Calculated properties

At the SevenNet-l3i5 (machine-learned potential) level, Ni$_5$AuIn$_2$ [I4/mmm] shows an elastic constant C$_{44}$ of 62.93 GPa, a Poisson's ratio ν$_H$ in the Hill approximation of 0.348, a polycrystalline P-wave velocity of 4.328 km s⁻¹, a polycrystalline transverse sound velocity of 2.089 km s⁻¹ and a θ$_D$ from the mean sound velocity of 289.1 K.
At the GLLB-SC level, CsCu2P [I41/amd] shows a calculated smallest direct gap of 3.294 eV.
According to rVV10, La2Sb2Te3 [R-3m] has an electronic density of states near the Fermi level (within about 0.2 eV) of 0.937 states/eV per atom, a Voigt–Reuss–Hill shear modulus of 10.98 GPa, a modulus of elasticity (Hill average) of 29.39 GPa, an elastic constant C$_{11}$ of 49.65 GPa, an elastic constant C$_{12}$ of 21.30 GPa and an elastic constant C$_{13}$ of 17.70 GPa.
According to HSE06, La2AlO2 [I4/mmm] has a formation energy of -2.32 eV atom⁻¹.
At the HSE06 level, MnCo$_2$In [Fm$\bar{3}$m] (remark: doubtful; without LO-TO splitting) shows a top zone-centre optical mode of 220 1/cm.
At the MACE-MPA-0 (machine-learned potential) level, HgMg$_6$Te$_7$ [I$\bar{4}$m2] shows a mean atomic volume of 34.8 Å³ per atom.
According to MACE-MPA-0 (machine-learned potential), Pd2PtZn2O8 [C2/m] has a formation energy of -0.85 eV atom⁻¹.
At the PBEsol level, Ba$_2$Ca$_2$PBiS [I4mm] (remark: doubtful) shows a m$_h$* (harmonic average over directions) of 0.196 m₀.
At the MACE-MPA-0 (machine-learned potential) level, sodium tetrathiotantalate [I$\bar{4}$2m] shows an elastic constant C$_{44}$ of 8.89 GPa, a Poisson's ratio ν$_H$ in the Hill approximation of 0.353, a polycrystalline P-wave velocity of 3.393 km s⁻¹, a polycrystalline transverse sound velocity of 1.617 km s⁻¹ and a θ$_D$ from the mean sound velocity of 176.0 K.
At the HISS level, Pt3Zn4 [R-3m] shows an electronic density of states near the Fermi level (within about 0.2 eV) of 0.307 states/eV per atom.
According to PBEsol, La2Pt2Pd4B [I4/mmm] (+2% biaxial strain in the (001) plane) has an electronic density of states near the Fermi level (within about 0.2 eV) of 0.502 states/eV per atom, an elastic strain energy of 7.084 meV atom⁻¹ and a mean in-plane stress σ$_∥$ (positive = tensile) of 2.896 GPa.
According to BEEF-vdW, Cu3Au-type MnPt$_3$ (parallel spin alignment) has a net magnetization of 1.11 μ_B/atom. Experiment gives MnPt3 (Cu3Au type, Pm-3m) a saturation moment per atom of 1.01 μB (0 K, ordered state).